formula  space group  case  method  remark  result
In1 La2 Rh2(100) slab  P4/mbm  thickness t = 11.4 Å  DFT-PBEsol  -  work function 2.62 eV
Al1 C2 Mo1 Ti2  P63mc  neutral aluminum antisite on the titanium site (Al_Ti) (3-fold site), supercell of 48 atoms  DFT-PBEsol  -  density of states within about 0.4 eV of the Fermi level 0.342 states/eV per atom
α-AgVO3  C2/c  (001) surface, 5.3 Å film  LDA+U  doubtful: it includes the strain energy of another functional's geometry  surface energy 0.64 J/m2
Mo2 Sb3  C2/m  cadmium substituting for antimony (Cd_Sb) (site 3 of 3), 1 of 18 replaced  DFT-r2SCAN  -  lattice constant a 14.48 Å; lattice constant b 3.422 Å; lattice constant c 10.41 Å; mean distance from the doped site to its 5 nearest neighbours 2.874 Å; change in volume per atom -0.128 %